Q: What does PBE give for TiTaSr2O6 [Fm-3m] (remark: doubtful: the cell and its end members may not have kept one structure)?
A: The formation energy referenced to the Pm-3m phases of SrTiO3 and SrTaO3 is -50.20 meV per atom.